Calculated properties

Q: What does rev-vdW-DF2 with HSE06 band edges give for interstitial Co in MgZnSe2 in P-4m2 (an ordered alloy, with the pure elements as reservoirs) (remark: a lower state may be missing; not checked against measurements)?
A: The defect formation energy E^f for a mid-gap Fermi level is 2.23 eV and the lowest-formation-energy charge state at midgap is 1 e.

Q: What does r²SCAN give for a Zn atom (bonded to 4 O; 3.33 Å from the defect) at an O vacancy (charge +2; the missing O was bonded to 2 In and 2 Zn; nearest metals Zn at 2.2 Å, Zn at 2.2 Å, Ga at 2.7 Å, In at 2.8 Å and In at 2.9 Å) in amorphous In-Ga-Zn-O (In:Ga:Zn = 1:1:4) (remark: such values missed their lab check; a learned potential made the glass)?
A: The ⁶⁷Zn quadrupolar coupling constant C_Q is 25.0 MHz and the EFG asymmetry parameter η is 0.69.

Task: estimate the binary-encounter-Bethe (BEB) theory on G0W0 levels//ωB97X-D3(BJ) result for gaseous SnCl2(NHMe2) (name: dichloro(dimethylamine)tin) (remark: this method missed its lab check).
Answer: maximum total EI cross section 20.1 Å²

Task: estimate the ωB97M-V/SMD//B3LYP-D4 result for the reaction of HF with TaO(OH)₂–OTaO(OH)₂ (model compound for Ta₂O₅) that cleaves the Ta–O linkage in aqueous solution (2 extra explicit H2O, [etchant] = 1 M, incoming ligand coordinates to the metal first) (remark: this method missed its lab check; in ωB97M-V/SMD it lies below a neighboring minimum, so is no barrier from that side; includes the metal's uptake of water; the metal may hold too few waters; forms with a further bridge, which can be much lower, were left out).
Answer: activation free energy ΔG‡ from the isolated reactants to TS1 at 25 °C (H transfer with formation of the Ta-F bond) -41.8 kJ mol⁻¹

Task: estimate the r²SCAN result for a Na–S defect pair (Naᵢ–S_O) in α-quartz silicon dioxide in P3₂21 (most favourable atomic arrangement for each defect charge) (remark: not checked against measurements).
Answer: defect relaxation volume for q = 0 42.0 Å^3

Q: What does collision-limit rate theory on r2SCAN-D4//ωB97X-D3(BJ) give for the gas-phase protolysis ScBr3 + CH3SH → Sc(CH3S)Br2 + HBr (remark: the same calculation in ωB97M-V missed its lab check on rates; no saddle was found, and the real rate may be far lower)?
A: The log10 k∞ at 100 °C (upper limit, k∞ in cm³ molecule⁻¹ s⁻¹) is -19.9, the log10 k∞ at 200 °C (upper limit, k∞ in cm³ molecule⁻¹ s⁻¹) is -17.8, the log10 k∞ at 300 °C (upper limit, k∞ in cm³ molecule⁻¹ s⁻¹) is -16.4 and the log10 k∞ at 400 °C (upper limit, k∞ in cm³ molecule⁻¹ s⁻¹) is -15.4.

Task: estimate the HSE06 on r2SCAN geometries result for an O atom (bonded to 4 In; 3.45 Å from the defect) at an O vacancy (charge +2; the missing O was bonded to 1 In and 2 Zn; nearest metals In at 2.2 Å, Zn at 2.3 Å, Zn at 2.5 Å, In at 3.2 Å and In at 3.7 Å) in amorphous InZnO_x (In/Zn = 5/1) (remark: such values missed their lab check; a learned potential made the glass).
Answer: ¹⁷O quadrupolar coupling constant C_Q 2.02 MHz

Task: estimate the RPBE//rev-vdW-DF2 result for the dissociation of adsorbed AlF₃ into adsorbed AlF₂ and F on the C-covered, Al-terminated Al₃Ta(110) surface (8.6 C nm⁻²) (A = 1.4 nm²) (remark: the surface itself rearranges; the layer rearranges into a lower form than its reference; the layer has a lower arrangement that the search missed; counts from the reactant's rearranged layer; the top may be too high, as its layer is in a higher form than the reactant's; may include a further rebuilding of the surface).
Answer: activation energy from the adsorbed reactant 0.64 eV

Q: What does DD-r2SCAN give for a vanadium-on-Al substitution in corundum (aluminium oxide) (most favourable atomic arrangement for each defect charge) (remark: not checked against measurements)?
A: The charge-state transition level (-1/0) referenced to the VBM is 6.03 eV, the ∂(ε(0/-1) − E_VBM)/∂P is 18 meV/GPa and the pressure coefficient of the (0/-1) transition level relative to the conduction band, as depth below the CBM is 32 meV/GPa.

Q: What does rev-vdW-DF2 give for the reaction Al(acac)* → Al* + acac* on Al-terminated Ni2Al3(10-11) (acac: acetylacetonate) (remark: this method puts whole depositions too far uphill)?
A: The reaction energy relative to isolated adsorbed species, without coadsorbate interactions is -0.33 eV.

Q: What does HSE06 on r2SCAN geometries give for an O atom (bonded to 3 In; 3.10 Å from the defect) at an O vacancy holding one H (charge -1; as H on metal; the missing O was bonded to 2 In and 1 Ga; nearest metals Ga at 1.9 Å, In at 2.2 Å, In at 2.3 Å, In at 3.0 Å and In at 3.6 Å) in amorphous InGaO_x (In/Ga = 2/1) (remark: such values missed their lab check; a learned potential made the glass; it may ionize in a larger cell; metals trap two of the electrons, and in HSE06 such forms are almost never as stable as charge +1; includes a lasting rearrangement of the glass)?
A: The ¹⁷O quadrupolar coupling constant C_Q is 6.44 MHz.

Q: What does ωB97M-V//ωB97X-D3(BJ) give for the gas-phase ion-pair formation e⁻ + CoCp(CO)(thf) → CoCp(CO)⁻ + THF⁺ + e⁻ (thf: tetrahydrofuran) (remark: not checked against measurements; a ground state's spin is unsure; spin-contaminated)?
A: The minimum energy thermochemically required for the reaction at 0 K is 8.89 eV.